r2SCAN run on orthorhombic ordered PrMn₂Ge₀.₂₅Si₀.₇₅C (No. 25) finished: bulk modulus = 94 GPa
r²SCAN+U run on LuNiO3 (P21/c) finished: bulk modulus = 201 GPa
r2SCAN run on rhombohedral BaSrLaMnSiHF₄ (No. 160) finished: bulk modulus = 63 GPa
r2SCAN run on hexagonal La₂Be₂GaGe (lanthanum beryllium gallium germanide) (No. 186) finished: bulk modulus = 75 GPa
r2SCAN run on rhombohedral Mn₂ZnC (manganese zinc carbide) (No. 166) finished: bulk modulus = 132 GPa
r2SCAN run on orthorhombic Ti₃Cr₃GaGe₂ (titanium chromium gallium germanide) (No. 62) finished: bulk modulus = 108 GPa
r2SCAN run on Cm6NiSi2 (P-62m) finished: bulk modulus = 61 GPa
r2SCAN run on Ti11CrGa6 (P-62m) finished: bulk modulus = 114 GPa
PBEsol run on tetragonal Sc₅Ni₂Sb (scandium nickel antimonide) (No. 140) finished: bulk modulus = 84 GPa
r2SCAN run on CoRu (P63/mmc) finished: bulk modulus = 250 GPa
r²SCAN+U run on monoclinic MnFeF₅ (manganese iron fluoride) (No. 14) finished: bulk modulus = 57 GPa
r2SCAN run on cubic CuV₂S₄ (copper vanadium sulfide) (No. 216) finished: bulk modulus = 102 GPa
r²SCAN+U run on monoclinic Zn₈Fe₂O₁₁ (zinc iron oxide) (No. 3) finished: bulk modulus = 140 GPa
PBEsol run on orthorhombic Li₂FeN₂ (lithium iron nitride) (No. 72) finished: bulk modulus = 99 GPa
r²SCAN+D4 run on rhombohedral As₂Se₃ (No. 166) finished: bulk modulus = 38 GPa [experimental value: As2Se3 (amorphous): bulk modulus = 14.038 GPa (298 K, isothermal, ultrasonic interferometry)]
r2SCAN run on monoclinic Cu₂O(SeO₄) (No. 15) finished: bulk modulus = 105 GPa